Computed values

r2SCAN+U predicts that Sc2GaTiO5 (C2/m) has a computed band gap of 0.00 eV.
r2SCAN+rVV10 predicts that the copper tin oxide Cu2Sn2O5 (P1, no. 1) has a ρ of 7.12 g/cm³, a formation energy with respect to competing phases of 54 meV per atom, a crystal binding energy relative to isolated atoms of 4.70 eV atom⁻¹ and a D(EF) of 0.06 per eV per atom.